Computed values

We ran PBEsol on TiSc₄N₅ (110) (space group I4/mmm, #139) (4.4 Å slab) and found that its work function Φ is 2.22 eV.
We ran HSEsol on Ga₂Zn₇Sc₃ (100) (space group C2/m, #12) (8.5 Å slab) and found that its work function Φ is 3.77 eV.
When a (100) thin film of Al₂Ta₂Hf (film thickness ~11 Å, plane indexed on the ordered lattice, Ga replacing the outermost Al atoms) is calculated with mBEEF, the work function Φ is 4.19 eV.
We ran TASK on AlPt₅ (10-10) (space group P-62m, #189) (4.1 Å slab) and found that its work function Φ is 5.07 eV.
We ran vdW-DF3-opt2 on ordered V₂Ge₀.₅Si₀.₅N (11-20) (space group P-6m2, #187) (7.3 Å slab) and found that its work function Φ is 4.43 eV.
We ran HSEsol on the (10-10) surface of Y3NiGa3Si2 (space group P-62m) (11.8 Å film) and found that its work function Φ is 3.13 eV.
We ran rMS-RPBEl on the (101) surface of Ta4NiP (space group P4/mcc) (7.6 Å film) and found that its work function Φ is 4.04 eV.
We ran PBEsol on CuNiRu₂ (110) (space group P4/mmm, #123) (5.4 Å slab) and found that its work function Φ is 4.96 eV.
When Y₂Mg₄Ca₃ (0001) (space group P-3m1, #164) (10.2 Å slab) is calculated with r²SCAN, the work function Φ is 2.62 eV.
When AlAg₂Te₃ (010) (space group Cc, #9) (19.9 Å slab) is calculated with r2SCAN+SOC, the work function Φ is 5.51 eV.
When Au₂MnMg (110) (space group P4/mmm, #123) (11.3 Å slab) is calculated with LDA, the work function Φ is 4.53 eV.
We ran r2SCAN+SOC on Cu₄Pd₅W (110) (space group P4/mmm, #123) (5.9 Å slab) and found that its work function Φ is 4.87 eV.
We ran BEEF-vdW on Co₂RhNb₂ (100) (space group P4/mbm, #127) (6.7 Å slab) and found that its work function Φ is 4.24 eV.
When the (11-20) surface of MoRu7 (space group P-6m2) (4.1 Å film) is calculated with HSE06, the work function Φ is 4.22 eV.
When Al₂AgV (110) (space group P4/mmm, #123) (5.8 Å slab) is calculated with vdW-DF-C09 (remark: doubtful), the work function Φ is 4.11 eV.
When Al₂Zn₂Ca (100) (space group I4/mmm, #139) (4.1 Å slab) is calculated with PBEsol, the work function Φ is 3.76 eV.
When a (100) thin film of SnAs (~8 Å thick, outermost Sn replaced by Pb) is calculated with r²SCAN, the work function Φ is 4.18 eV.
When the (0001) surface of BaMo3Se3 (space group P63/m) (11.2 Å film) is calculated with r2SCAN+D3(BJ)-ATM, the work function Φ is 3.13 eV.
When Y₄SiSe₃ (100) (space group I4/mmm, #139) (5.7 Å slab) is calculated with r²SCAN, the work function Φ is 2.99 eV.
When the (110) surface of PtGaGe (space group F-43m) (6.3 Å film) is calculated with r2SCAN+SOC, the work function Φ is 4.74 eV.
When Ti(V) (q = 0) in a sheet of V₂TiSe₆ (27-atom supercell) is calculated with MS-B86bl (remark: doubtful), the work function Φ is 5.41 eV.
When CsO₃ (010) (space group P2₁/c, #14) (9.0 Å slab) is calculated with SOGGA (remark: doubtful: the cell's symmetry or starting geometry may have kept it from a lower structure), the work function Φ is 3.74 eV.
We ran PBEsol on Ga₂Zn₃Ag₂ (001) (space group C2/m, #12) (19.6 Å slab) and found that its work function Φ is 4.39 eV.
When Al₅IrFe₄ (110) (space group P4/mmm, #123) (4.1 Å slab) is calculated with HISS (remark: doubtful), the work function Φ is 4.56 eV.